Computed values

RPBE//rev-vdW-DF2 predicts that the reaction cyclo[CCHCHCHCH]* → cyclo[CCCHCHCH]* + H* on Al/Rh-terminated RhAl(110) has an activation barrier from the adsorbed reactant of 0.49 eV.
transition-state theory on rev-vdW-DF2//r2SCAN+rVV10 gives the reaction N-H* + AlMe2(OiPr) → N-AlMe(OiPr)* + CH4 (first ligand exchange) on AlN(10-10) with full NH2 coverage of the surface Al sites and full H coverage of the surface N sites (one per site) (0.93 nm² simulation cell) (remark: r2SCAN+rVV10 missed its lab check on barriers; a higher saddle may lie on the way; other bonds change too) a log10 of the rate constant of crossing the barrier in s⁻¹ (from the adsorbed state, 100 °C) of -1.3, a log10 of the rate constant of crossing the barrier in s⁻¹ (from the adsorbed state, 200 °C) of 1.5, a log10 of the rate constant of crossing the barrier in s⁻¹ (from the adsorbed state, 300 °C) of 3.4 and a log10 of the rate constant of crossing the barrier in s⁻¹ (from the adsorbed state, 400 °C) of 4.7.